Computed values

r2SCAN predicts that CuAu-ordered CuInS2 (space group P-4m2) has a r2SCAN phonon thermal conductivity in the a direction at room temperature from Boltzmann transport theory of 10.00 W/m-K, a b-axis lattice thermal conductivity at room temperature from the Boltzmann transport equation with r2SCAN of 10.00 W/m-K, a κL along c at room temperature (r2SCAN-BTE) of 8.54 W/m-K, a r2SCAN BTE mean free path Λ50 at 50% thermal conductivity accumulation at room temperature of 174.9 nm, an average lattice thermal conductivity κL at room temperature without isotope scattering (Boltzmann transport equation, r2SCAN) of 9.57 W/m-K and a proportion of heat-carrying phonon scattering due to four-phonon interactions in an r2SCAN BTE calculation at room temperature of 22.8 %. When CuInS2 (chalcopyrite, I-42d) is measured, the thermal conductivity is 0.037 W/(cm K).

strained cells' stresses (r2SCAN) predicts that tetragonal Ag₂ZnGeTe₄ (space group I-4, tetragonal) (temperature: 600, bands: hse06, carriers: holes, doping: 19) has a longitudinal modulus used as AMSET input of 68 GPa.

r2SCAN predicts that kesterite-type copper zinc tin selenide has a calculated band gap Eg of 0.07 eV. When it is measured, the band gap is 1.05 eV (kesterite, 300 K, direct).

evGW0 gives tetragonal Si₂BP (space group I-42d, tetragonal) a calculated band gap Eg of 1.12 eV.

r2SCAN, of the electrons alone, at long wavelengths predicts that chalcopyrite zinc tin diarsenide has a linear birefringence of 0.008 and an optical refractive index of 3.739.

r2SCAN+rVV10 gives the (110) surface of Ag3PSe4 (space group Pmn21) a surface energy per unit area of 0.36 J m⁻².

r2SCAN's bands fitted to HSE06's (with spin-orbit coupling) gives tetragonal Ga₄GeSb₂Se (space group I-4, tetragonal) (temperature: 600, bands: hse06, carriers: electrons, doping: 19) a band gap used in the calculation (HSE06 with spin-orbit coupling) of 0.70 eV.

r2SCAN+rVV10 gives monoclinic Ba₂Mg₂Sb₃ (space group C2/m, monoclinic) a magnetic moment per atom of 0.00 μB per atom.

r2SCAN gives tetragonal TiCo₄Ga₃ (space group I4/mmm, tetragonal) an enthalpy of formation of -0.34 eV atom⁻¹.

r2SCAN gives the (001) tetragonal CaIr₂GaSi surface (space group I4mm, tetragonal) a surface energy per unit area of 1.15 J m⁻².

phonons at Γ and the response to a field (r2SCAN+rVV10) gives trigonal Mg₂ZnAs₂ (space group P3m1, trigonal) a static permittivity entered in the AMSET transport calculation of 24.7 and an effective polar-optical-phonon (POP) energy of 30 meV.

HSE06, on the structure from r2SCAN, of the electrons alone, at long wavelengths predicts that breyite (monocalcium silicate) has a refractive index n (HSE06) of 1.649 and a HSE06-calculated refractive-index anisotropy Δn of 0.031. Experiment gives CaSiO3 (P-1) a refractive index of 1.61 (wollastonite, at 589 nm, anisotropic crystal) and a size of the birefringence of 0.014 (wollastonite, single crystal, at 589 nm).